First-principles data

Compound  Space group  Case  Theory  Remark  Result
M-YTaO4  C2/c, No. 15  point defect Ca_Ta, 1 out of 4  optB86b-vdW  -  total magnetization of the cell 3.001 Bohr magnetons; largest local spin magnetic moment μ_spin 0.507 Bohr magnetons
orthorhombic Zn3Ga2Si3N8  Cmm2, No. 35  point defect Va_N× (next to 1 Ga and 3 Si), supercell of 32 atoms  DFT-r2SCAN  doubtful  total magnetization of the cell 0.333 Bohr magnetons; largest local spin magnetic moment μ_spin 0.034 Bohr magnetons
Ba4Ta2O9  P63/m  Re substituting for Ta, 1 in 4  rMS-RPBEl  -  total magnetization of the cell 2 Bohr magnetons; largest local spin magnetic moment μ_spin 1.408 Bohr magnetons
monoclinic Ge7Si  Pm, No. 6  point defect Va_Si×, supercell of 32 atoms  optPBE-vdW  doubtful  total magnetization of the cell 0.311 Bohr magnetons; largest local spin magnetic moment μ_spin 0.048 Bohr magnetons
trigonal BaCa2P2  P-3m1, No. 164  point defect Va_Ca×, supercell of 45 atoms  PBEsol+D3(BJ)  -  total magnetization of the cell 1.992 Bohr magnetons; largest local spin magnetic moment μ_spin 0.358 Bohr magnetons
Al5P3Sb2  Imm2  neutral Al-on-P antisite (site 2 of 2), 50-atom cell  r²SCAN+D4  doubtful: the moment doesn't fit the electron count, so bands are partly filled on this k-mesh  total magnetization of the cell 1.25 Bohr magnetons; largest local spin magnetic moment μ_spin 0.179 Bohr magnetons
lithium niobate-type MgTiO3  -  point defect Mn_Ti, 1 out of 8  r²SCAN+rVV10  -  total magnetization of the cell 3 Bohr magnetons; largest local spin magnetic moment μ_spin 2.591 Bohr magnetons
MgSiO3 perovskite  -  point defect Bi_Mg, 1 out of 8  DFT-PBEsol  -  total magnetization of the cell 0.926 Bohr magnetons; largest local spin magnetic moment μ_spin 0.191 Bohr magnetons
rhombohedral Na3InCl6  R3, No. 146  point defect Pb_Na (site 3 of 3), 1 out of 9  DFT (LDA)  -  total magnetization of the cell 0.996 Bohr magnetons; largest local spin magnetic moment μ_spin 0.258 Bohr magnetons
CaTlTeI  -  point defect S_I in a sheet, 1 out of 9  DFT-r2SCAN  -  total magnetization of the cell 1 Bohr magnetons; largest local spin magnetic moment μ_spin 0.438 Bohr magnetons
chalcopyrite CuAlTe2  -  point defect Cr_Al, 1 out of 8  DFT-PBEsol  -  total magnetization of the cell 3 Bohr magnetons; largest local spin magnetic moment μ_spin 3.040 Bohr magnetons
ScAl2N3  Cm  neutral F interstitial, 36-atom cell  DFT (LDA)  -  total magnetization of the cell 1 Bohr magnetons; largest local spin magnetic moment μ_spin 0.332 Bohr magnetons
Cd4Zn2S5Te  P1  Sb substituting for S (site 5 of 5), 1 in 10  r²SCAN+D4  doubtful  total magnetization of the cell 0.333 Bohr magnetons; largest local spin magnetic moment μ_spin 0.079 Bohr magnetons
monoclinic LaCO  C2/m, No. 12  point defect N_C, 1 out of 8  DFT-PBEsol  doubtful: the moment doesn't fit the electron count, so bands are partly filled on this k-mesh  total magnetization of the cell 0.777 Bohr magnetons; largest local spin magnetic moment μ_spin 0.084 Bohr magnetons
scheelite-type LuVO4  -  point defect Ba_Lu, 1 out of 4  DFT-r2SCAN  -  total magnetization of the cell 1 Bohr magnetons; largest local spin magnetic moment μ_spin 0.267 Bohr magnetons
NaMnSi2O6 clinopyroxene  -  point defect Pt_Mn, 1 out of 4  DFT-PBEsol  -  total magnetization of the cell 13 Bohr magnetons; largest local spin magnetic moment μ_spin 3.798 Bohr magnetons
monoclinic Sr2RuFeO6  C2/m, No. 12  point defect Va_Sr×, supercell of 40 atoms  AM05  doubtful: the moment doesn't fit the electron count, so bands are partly filled on this k-mesh  total magnetization of the cell 19.81 Bohr magnetons; largest local spin magnetic moment μ_spin 3.493 Bohr magnetons
MgHgO2  R-3m  Cu substituting for Mg, 1 in 13  DFT-r2SCAN  -  total magnetization of the cell 1 Bohr magnetons; largest local spin magnetic moment μ_spin 0.696 Bohr magnetons
cubic perovskite SrSiO3  -  point defect Nb_Si, doped with 25% niobium  DFT (LDA)  -  total magnetization of the cell 1 Bohr magnetons; largest local spin magnetic moment μ_spin 0.404 Bohr magnetons
Ba3AlN3  P63/m  neutral Ba vacancy, 42-atom cell  PBEsol+SOC  doubtful: the moment doesn't fit the electron count, so bands are partly filled on this k-mesh  total magnetization of the cell 1.47 Bohr magnetons; largest local spin magnetic moment μ_spin 0.364 Bohr magnetons; largest orbital moment magnitude on any atom 0.005 Bohr magnetons
monoclinic ScVP2O8  C2/m, No. 12  point defect Va_O× (site 2 of 3), supercell of 36 atoms  BLYP  -  total magnetization of the cell 6 Bohr magnetons; largest local spin magnetic moment μ_spin 1.851 Bohr magnetons
orthorhombic SrCu3O4  Cmmm, No. 65  point defect Ag_Cu (site 1 of 2), 1 out of 12  DFT-PBEsol  doubtful  total magnetization of the cell 0.327 Bohr magnetons
hexagonal ZnS  -  point defect Ti_Zn, 1 out of 18  r²SCAN+D3(BJ)-ATM  -  total magnetization of the cell 2 Bohr magnetons; largest local spin magnetic moment μ_spin 1.484 Bohr magnetons
ZrS2Br2  -  point defect Sb_S (site 1 of 2) in a sheet, doped with 25% antimony  DFT-PBEsol  -  total magnetization of the cell 1 Bohr magnetons; largest local spin magnetic moment μ_spin 0.169 Bohr magnetons
CuCNS  P63mc  Sc substituting for Cu, 1 in 8  DFT-r2SCAN  -  total magnetization of the cell 2 Bohr magnetons; largest local spin magnetic moment μ_spin 0.610 Bohr magnetons
trigonal Al2NP  P3m1, No. 156  point defect Sn_P (site 2 of 2), 1 out of 8  DFT-r2SCAN  doubtful: the moment doesn't fit the electron count, so bands are partly filled on this k-mesh  total magnetization of the cell 0.556 Bohr magnetons; largest local spin magnetic moment μ_spin 0.024 Bohr magnetons
trigonal SnGe12Si3  P3m1, No. 156  point defect Va_Ge× (site 5 of 12), supercell of 64 atoms  DFT-PBEsol  doubtful  total magnetization of the cell 0.220 Bohr magnetons; largest local spin magnetic moment μ_spin 0.036 Bohr magnetons
Cu2CdSiS4  Pmn21  Rh substituting for Cd, 1 in 4  DFT-PBEsol  -  total magnetization of the cell 1 Bohr magnetons; largest local spin magnetic moment μ_spin 0.490 Bohr magnetons
hexagonal Ta2WVS8  P-6m2, No. 187  point defect Bi_Ta, 1 out of 6  DFT-PBEsol  doubtful  total magnetization of the cell 2.386 Bohr magnetons
rhombohedral Pb3CdS2Se2  R3m, No. 160  point defect As_S (next to 3 Cd and 3 Pb), 1 out of 8  revTPSS  doubtful: the moment doesn't fit the electron count, so bands are partly filled on this k-mesh  total magnetization of the cell 0.852 Bohr magnetons; largest local spin magnetic moment μ_spin 0.140 Bohr magnetons
rhombohedral Ba2PI  R-3m, No. 166  point defect P_I×, supercell of 28 atoms  DFT-r2SCAN  -  total magnetization of the cell 2 Bohr magnetons
cubic LiSr4B3N6  Im-3m, No. 229  point defect Va_Sr×, supercell of 28 atoms  optB88-vdW  doubtful: the moment doesn't fit the electron count, so bands are partly filled on this k-mesh  total magnetization of the cell 1.332 Bohr magnetons; largest local spin magnetic moment μ_spin 0.088 Bohr magnetons